Computed values

1. vapor-phase conversion of SiH2I2 and BBr3 into SiHBrI2 and BHBr2 by exchange of ligands: PW6B95-D3(BJ)//ωB97X-D3(BJ) (remark: not checked against measurements) activation enthalpy at 298 K relative to the separated reactants on the singlet surface 65.7 kJ mol⁻¹
2. La-doped HfO2/SiO2 on Si(001), O atom (bonded to 2 Si at 1.64 Å with an angle of 142°; 2.1 Å from the defect's centre; at the Si/SiO2 interface at the channel's lower face) at a Si dangling bond (backed by two Si and one O) with added Cl (charge 0; 0.4 Å into the amorphous SiO2 from the Si/SiO2 interface at the channel's lower face) in a stack: r2SCAN ΔSCF on HSE06 geometries (remark: atoms' shifts narrowly missed their lab check; one small model of the interface) ΔEB(O 1s) relative to the average inside the defect-free amorphous SiO2 on the upper channel surface -1.16 eV
3. reaction Ru(PhEt)(chd)* → Ru(chd)* + PhEt* on Ru(10-15) precovered with 1.2 PhEt per nm², 1.69 nm² cell, PhEt: ethylbenzene, chd: 1,3-cyclohexadiene: r2SCAN+rVV10//rev-vdW-DF2 (remark: the same calculation in rev-vdW-DF2 missed its lab check on clean surfaces' barriers; the saddle has no imaginary mode on a rigid slab) transition-state energy referenced to the vapor-phase reactant -5.26 eV
4. an intermediate of the gas-phase silylation In(CH3)3 + Si2Cl6 → In(SiCl3)(CH3)2 + SiCl3CH3, singlet, whose only reacting bonds are the old Si-Si and the new Si-C: r2SCAN-D4//ωB97X-D3(BJ) (remark: not checked against measurements) H_rel (298 K, separated reactants as zero) 35.2 kJ mol⁻¹
5. H interstitial near where pseudomorphic In0.5Ga0.5As meets the (001) face of InP, distance 3.1 Å into In0.5Ga0.5As from interface 1, bonding: 1 As at q = +1, 1 Ga at q = -1: r²SCAN (remark: one site in one model; the same calculation in HSE06 missed its lab check) effective correlation energy U (negative for negative-U behavior), charge state 0 -0.61 eV
6. H-Ge(110) surface with each top Ge atom singly terminated, etch step (*Ge)(*GeH)Ge(OH)2 + H2O(g) → (*Ge)Ge(OH)3 + *GeH2 (H2O breaking the Ge-Ge chain bond; once the site has reacted with 1 H2O), 1.36 nm² supercell: transition-state theory on HSE06-D3(BJ)//r2SCAN+rVV10 with a ωB97M-V cluster correction (remark: r2SCAN+rVV10 missed its lab check on barriers) log₁₀[r(1 Torr, 25 °C)/s⁻¹] for reaction from the gas phase (r per free site) -20.2, log₁₀[r(1 Torr, 250 °C)/s⁻¹] for reaction from the gas phase (r per free site) -10.6, log₁₀[r(1 Torr, 600 °C)/s⁻¹] for reaction from the gas phase (r per free site) -5.3, log₁₀ of the surface reaction rate constant k (s⁻¹) from the adsorbed state at 25 °C -16.3, log₁₀ of the surface reaction rate constant k (s⁻¹) from the adsorbed state at 250 °C -4.1, log₁₀ of the surface reaction rate constant k (s⁻¹) from the adsorbed state at 600 °C 2.5
7. gaseous Ca(OH)2, name: dihydroxocalcium: G0W0@ωB97X-D3(BJ)//ωB97X-D3(BJ) (remark: not checked against measurements) electron binding energy of occupied level 2, numbered downward from the highest with degenerate levels taken together 10.3 eV, electron binding energy of occupied level 3, numbered downward from the highest with degenerate levels taken together 14.3 eV, electron binding energy of occupied level 4, numbered downward from the highest with degenerate levels taken together 15.3 eV, electron binding energy of occupied level 5, numbered downward from the highest with degenerate levels taken together 28.3 eV
8. m-ZrO2, Nb–F complex (Nb_{Zr}–F_{i}), q = -1, S = 1/2, approximately C1 symmetry: DD-PBE0 on HSE06 geometries sum of F atomic spin populations 0.00 electrons, sum of Nb atomic spin populations 0.76 electrons, sum of O atomic spin populations 0.19 electrons, sum of Zr atomic spin populations 0.04 electrons
9. the reactant complex of the gas-phase protolysis Cu(iPr-amd) + H2O2 → Cu(OOH) + HiPr-amd, singlet; HiPr-amd: N,N'-diisopropylacetamidine, iPr-amd: N,N'-diisopropylacetamidinate: PW6B95-D3(BJ)//ωB97X-D3(BJ) (remark: not checked against measurements) H_rel (298 K, separated reactants as zero) -92.2 kJ mol⁻¹
10. 4H-SiC (P6_3mc), complex of Cl substituting for C and vanadium substituting for Si, 4H polytype, charge +1, spin 3/2, on the quasi-cubic site of C and the quasi-cubic site of Si, about Cs symmetry, nucleus: Si with 3 C at 1.83 to 1.84 Å, 1 Cl at 2.55 Å and 2 Si at 2.61 to 2.63 Å, 4.05 Å from the atom with the most spin: r2SCAN on HSE06 geometries spin density integrated over the atom's Voronoi cell 0.357 electrons
11. amorphous InGaO_x (In/Ga = 3/1), O atom (bonded to 3 In and 1 Ga at 1.94 to 2.38 Å), pristine, quenched model 5: r2SCAN with semicore states (remark: such values missed their lab check; a learned potential made the glass) C_Q (e²qQ/h) of ¹⁷O -1.99 MHz
12. silicon-rich amorphous SiN:H containing 13 at.% hydrogen (modeled as Si52N56H16), reaction Si-H + HCl → Si-Cl + H2 of one molecule with one Si-H bond, at one 1.48 Å bond picked as typical, with the attacked Si bonded to 1 H, 2 N and 1 Si, and the leaving H to 1 Si, at the transition state: r2SCAN+rVV10 (remark: the glass is a bond-switching model; the highest of 2 saddles; a higher saddle may lie on the way) imaginary frequency (rest of the glass fixed) 111 cm⁻¹, d(Si–H) between the attacked and leaving atoms 2.47 Å, separation between the Si under attack and the incoming molecule's Cl 3.15 Å, r(Cl_mol···H_transferred) 2.37 Å, H–H distance between the leaving and transferred atoms 0.76 Å